DFT results

With r²SCAN+D4, we obtain for As2Te in P-3m1 a crystallographic density Dx of 6.12 g/cm3, an energy above the lowest-energy combination of other phases of 53 meV per atom and a N(EF) of 0.05 per eV per atom.

Calculations on the (100) surface of copper tantalum oxide Cu2Ta4O11 in C2, no. 5 with r²SCAN+U yield an E_surf of 1.16 J/m^2.

Calculations on the potassium thorium boride K6ThB48 in Pm-3m, no. 221 with r²SCAN, for the best-conducting or the mean polarisation yield a lowest plasmon energy ħω_p (highest-conductivity or averaged polarization) of 1.80 eV.

Calculations on the (10-17) surface of technetium hydride Tc3H in R-3c, no. 167 with r²SCAN yield an E_surf of 2.83 J/m^2.